DFT results

crystal	symmetry	system	functional	remark	theoretical electronic band gap [eV]
YTi2Ga2Sb	P4mm	at 2 GPa	DFT-LDA	-	0.00
ScZr2TaO8	I-4	-	DFT (PBE)	-	3.65
GaSb₃SeTe₅	No. 44	-	DFT (PBEsol)	-	0.00
Ca₃F₈Pb	No. 123	applied [110]–[001] shear of +5.4%	DFT-LDA	-	4.49
half-Heusler BiNiY	No. 216	-	hybrid DFT (HSE06)	-	0.33
HgSeTe₂Zn₂	No. 156	at 2 gigapascals	DFT (PBE)	-	0.00
Ge₂S₃Se	No. 156	fixed Sn₂S₃Se cell	HSEsol	doubtful: the step to a band edge, which was taken from another method's bands, may not hold here	0.77
ReS₃SeW	No. 156	-	PBE+D3(BJ)	-	0.00